Calculated properties

r²SCAN+D3(BJ) run on CuCl4 [C2/m, no. 12] finished: strong-absorption onset (α = 10 μm⁻¹) = 2.669 eV, optical reflectance for 589 nm light = 13.50 %, refractive index at a wavelength of 589 nm = 2.091, extinction coefficient k at 589 nm = 0.339, refractive index at a wavelength of 193 nm = 2.016, extinction coefficient k at 193 nm = 0.098
HSE06 run on SrAg2GeS4 [I222, no. 23] finished: strong-absorption onset (α = 10 μm⁻¹) = 3.567 eV, optical reflectance for 589 nm light = 17.84 %, refractive index at a wavelength of 589 nm = 2.462, extinction coefficient k at 589 nm = 0.003, refractive index at a wavelength of 193 nm = 2.639, extinction coefficient k at 193 nm = 1.329
r²SCAN0 run on LiCu3Cl4 [I-42m, no. 121] finished: strong-absorption onset (α = 10 μm⁻¹) = 6.127 eV, optical reflectance for 589 nm light = 8.598 %, refractive index at a wavelength of 589 nm = 1.830, extinction coefficient k at 589 nm = 0.000, refractive index at a wavelength of 193 nm = 2.164, extinction coefficient k at 193 nm = 0.286
HISS+SOC run on ScTaO4 [P2/m, no. 10] finished: strong-absorption onset (α = 10 μm⁻¹) = 6.416 eV, optical reflectance for 589 nm light = 10.93 %, refractive index at a wavelength of 589 nm = 1.988, extinction coefficient k at 589 nm = 0.000, refractive index at a wavelength of 193 nm = 2.760, extinction coefficient k at 193 nm = 0.151
TASK run on CsKTeCl4I2 [I-4m2] finished: strong-absorption onset (α = 10 μm⁻¹) = 2.731 eV, optical reflectance for 589 nm light = 14.92 %, refractive index at a wavelength of 589 nm = 2.259, extinction coefficient k at 589 nm = 0.000, refractive index at a wavelength of 193 nm = 1.814, extinction coefficient k at 193 nm = 1.189
HSE06 run on Li8SrCaBi4 [P2/m] finished: strong-absorption onset (α = 10 μm⁻¹) = 2.089 eV, optical reflectance for 589 nm light = 40.80 %, refractive index at a wavelength of 589 nm = 4.479, extinction coefficient k at 589 nm = 0.493, refractive index at a wavelength of 193 nm = 0.850, extinction coefficient k at 193 nm = 2.023
PBEsol run on ScNbO4 [I41/a, no. 88] finished: strong-absorption onset (α = 10 μm⁻¹) = 3.760 eV, optical reflectance for 589 nm light = 19.79 %, refractive index at a wavelength of 589 nm = 2.603, extinction coefficient k at 589 nm = 0.000, refractive index at a wavelength of 193 nm = 2.741, extinction coefficient k at 193 nm = 1.658
PBEsol run on Zn3AsPO8 [P1, no. 1] finished: strong-absorption onset (α = 10 μm⁻¹) = 4.139 eV, optical reflectance for 589 nm light = 10.75 %, refractive index at a wavelength of 589 nm = 1.976, extinction coefficient k at 589 nm = 0.000, refractive index at a wavelength of 193 nm = 2.064, extinction coefficient k at 193 nm = 0.487
r²SCANh run on ordered In0.2Al0.6Ga0.2Sb [Cm, no. 8] finished: strong-absorption onset (α = 10 μm⁻¹) = 2.402 eV, optical reflectance for 589 nm light = 35.99 %, refractive index at a wavelength of 589 nm = 3.983, refractive index at a wavelength of 193 nm = 0.977, extinction coefficient k at 193 nm = 2.516
PBEsol run on YCuW2O8 [P-1] finished: strong-absorption onset (α = 10 μm⁻¹) = 1.941 eV, refractive index at a wavelength of 589 nm = 2.699, refractive index at a wavelength of 193 nm = 1.765, extinction coefficient k at 193 nm = 1.046
r2SCAN run on HfTi2SiO8 [Cmmm, no. 65] finished: strong-absorption onset (α = 10 μm⁻¹) = 3.375 eV, optical reflectance for 589 nm light = 18.05 %, refractive index at a wavelength of 589 nm = 2.478, extinction coefficient k at 589 nm = 0.000, refractive index at a wavelength of 193 nm = 2.475, extinction coefficient k at 193 nm = 0.978
PBEsol+D3(BJ) run on Li3PSe4 [I-42m, no. 121] (remark: doubtful: it relaxed to a cell whose proportions differ from the given one's by over 8%) finished: strong-absorption onset (α = 10 μm⁻¹) = 2.699 eV, optical reflectance for 589 nm light = 24.28 %, refractive index at a wavelength of 589 nm = 2.942, extinction coefficient k at 589 nm = 0.046, refractive index at a wavelength of 193 nm = 2.749, extinction coefficient k at 193 nm = 1.659
HSE06 run on ordered CuIn0.5Al0.5S2 [Fmm2, no. 42] finished: strong-absorption onset (α = 10 μm⁻¹) = 3.432 eV, optical reflectance for 589 nm light = 19.05 %, refractive index at a wavelength of 589 nm = 2.542, extinction coefficient k at 589 nm = 0.124, refractive index at a wavelength of 193 nm = 2.444, extinction coefficient k at 193 nm = 1.619
M08-HX run on ordered AgBTe0.25S0.25Se1.5 [P1, no. 1] finished: strong-absorption onset (α = 10 μm⁻¹) = 5.168 eV, optical reflectance for 589 nm light = 18.71 %, refractive index at a wavelength of 589 nm = 2.525, extinction coefficient k at 589 nm = 0.000, refractive index at a wavelength of 193 nm = 3.601, extinction coefficient k at 193 nm = 1.516
r2SCAN run on Cu2Ag2TiTe4 [C2, no. 5] finished: strong-absorption onset (α = 10 μm⁻¹) = 1.538 eV, optical reflectance for 589 nm light = 43.59 %, refractive index at a wavelength of 589 nm = 3.601, extinction coefficient k at 589 nm = 2.090, refractive index at a wavelength of 193 nm = 1.900, extinction coefficient k at 193 nm = 1.891
mBJ run on Bi2TaNbO8 [P2] finished: strong-absorption onset (α = 10 μm⁻¹) = 3.697 eV, optical reflectance for 589 nm light = 16.90 %, refractive index at a wavelength of 589 nm = 2.396, extinction coefficient k at 589 nm = 0.000, refractive index at a wavelength of 193 nm = 2.436, extinction coefficient k at 193 nm = 1.240